gaseous GaCl2(PH3) (name: dichloro(phosphine)gallium) was studied in ωB97M-V//ωB97X-D3(BJ) (remark: not checked against measurements), where its first vertical ionization energy equals 8.00 eV, its first adiabatic ionization energy equals 6.72 eV, its vertical electron affinity (VEA) equals 1.68 eV, its adiabatic electron affinity (AEA) with the anion as a loose complex of fragments equals 2.83 eV and its vertical electron detachment energy of the weakly bound anionic fragment complex equals 3.68 eV.

gaseous TiF4(NH3) (name: amminetetrafluorotitanium) was studied in B2GP-PLYP-D3(BJ)//ωB97X-D3(BJ) (remark: not checked against measurements), where its first vertical ionization energy equals 12.79 eV, its first adiabatic ionization energy (cation fragmented but still loosely held together) equals 10.28 eV, its vertical electron affinity (VEA) equals 0.12 eV, its AEA equals 1.09 eV and its vertical detachment energy of the anion equals 1.97 eV.

gaseous InCl2(NEtMe) (name: dichloro(ethylmethylamido)indium) was studied in r2SCAN-D4//ωB97X-D3(BJ) (remark: not checked against measurements), where its first vertical ionization energy equals 8.23 eV, its vertical electron affinity (VEA) equals 0.44 eV, its AEA equals 1.94 eV and its vertical detachment energy of the anion equals 2.58 eV.

Within ωB97M-V//ωB97X-D3(BJ), gaseous SiCl(NH2)2 (name: diamidochlorosilicon) (remark: not checked against measurements) is found to have a first vertical ionization energy of 7.67 eV, a first adiabatic ionization energy of 6.05 eV, a vertical electron affinity (VEA) of 0.71 eV, an AEA of 1.67 eV and a vertical detachment energy of the anion of 2.85 eV.

gaseous AlMe2(OSiMe3) (name: dimethyl(trimethylsiloxo)aluminium) was studied in PBE0-D3(BJ)//ωB97X-D3(BJ) (remark: not checked against measurements), where its first vertical ionization energy equals 9.11 eV and its first adiabatic ionization energy equals 8.76 eV.

Within B2GP-PLYP-D3(BJ)//ωB97X-D3(BJ), gaseous TaCl3Br2 (name: dibromotrichlorotantalum) (remark: not checked against measurements) is found to have a first vertical ionization energy of 10.62 eV, an IE_ad (rearranged cation structure) of 9.48 eV, a vertical electron affinity (VEA) of 2.24 eV, an AEA of 2.53 eV and a vertical detachment energy of the anion of 2.74 eV.

Within r2SCAN-D4//ωB97X-D3(BJ), gaseous Ta(OH) (name: hydroxotantalum) (remark: not checked against measurements) is found to have a first vertical ionization energy of 6.59 eV, a vertical electron affinity (VEA) of 0.53 eV, an AEA of 0.69 eV and a vertical detachment energy of the anion of 0.61 eV.

Within ωB97M-V//ωB97X-D3(BJ), gaseous THF (name: tetrahydrofuran) is found to have a first vertical ionization energy of 9.46 eV and a first adiabatic ionization energy of 9.22 eV.

gaseous nacnac (name: the neutral radical of the N,N'-dimethyl-2,4-pentanediiminato ligand) was studied in ωB97M-V//ωB97X-D3(BJ) (remark: not checked against measurements), where its first vertical ionization energy equals 7.70 eV, its IE_ad (rearranged cation structure) equals 4.39 eV, its vertical electron affinity (VEA) equals 1.29 eV and its vertical detachment energy of the anion equals 1.88 eV.

Within ωB97M-V//ωB97X-D3(BJ), gaseous tmeda (name: tetramethylethylenediamine) is found to have a first vertical ionization energy of 8.14 eV and a first adiabatic ionization energy of 7.19 eV.

Within B2GP-PLYP-D3(BJ)//ωB97X-D3(BJ), gaseous Be(OH)2 (name: dihydroxoberyllium) (remark: not checked against measurements) is found to have a first vertical ionization energy of 11.95 eV and a first adiabatic ionization energy of 11.53 eV.

Within ωB97M-V//ωB97X-D3(BJ), gaseous SiBr3I (name: tribromoiodosilane) is found to have a first vertical ionization energy of 9.93 eV and a first adiabatic ionization energy of 9.66 eV.